a-SiO2 (4.1 OH/nm²), reaction O-[C2H6ClSi]* + Hf(NMe2)4 → O-Hf(NMe2)3* + [C2H6ClSi]NMe2 (Hf(NMe2)4 = tetrakis(dimethylamido)hafnium) at a full inhibitor layer of dichlorodimethylsilane (bound by SiMe2Cl2 + H* → SiC2H6Cl* + HCl; 2.8 per nm²), 1.45 nm² cell, gas at 10 Pa by transition-state theory on r2SCAN+rVV10 (remark: not checked against measurements; an unconfirmed saddle; one patch of a glass that a learned potential made; the slab has a lower form; with estimated vibrations) -> log10 of the prefactor of the reaction from the adsorbed state in s⁻¹ (250 °C) 9.9, log10 of the rate constant of the reaction from the adsorbed state in s⁻¹ (250 °C) -15.5
bare W(110), reaction [C2H6N]* + AlMe2(OiPr) → Me* + [C2H6N]AlMe(OiPr) (AlMe2(OiPr) = isopropoxodimethylaluminium) at a full inhibitor layer of bis(dimethylamino)dimethylsilane (bound by SiMe2(NMe2)2 → SiC4H12N* + C2H6N*; 1.3 per nm²), 1.48 nm² cell, gas at 10 Pa by transition-state theory on r2SCAN+rVV10 (remark: not checked against measurements; from a constrained structure, not a true saddle; the top may be a constrained point on the way into the layer; with estimated vibrations) -> log10 of the prefactor of the reaction from the adsorbed state in s⁻¹ (250 °C) 12.1, log10 of the rate constant of the reaction from the adsorbed state in s⁻¹ (250 °C) -0.4
bare Ru(0001) surface, reaction [C3H7O]* + Hf(NMe2)4 → NMe2* + [C3H7O]Hf(NMe2)3 (Hf(NMe2)4 = tetrakis(dimethylamido)hafnium) at a full inhibitor layer of isopropanol (bound by iPrOH → C3H7O* + ½ H2; 3.8 per nm²), 1.57 nm² cell, gas at 10 Pa by transition-state theory on r2SCAN+rVV10 (remark: not checked against measurements; from a constrained structure, not a true saddle; the top may be a constrained point on the way into the layer; with estimated vibrations) -> log10 of the prefactor of the reaction from the adsorbed state in s⁻¹ (250 °C) 8.6, log10 of the rate constant of the reaction from the adsorbed state in s⁻¹ (250 °C) -4.3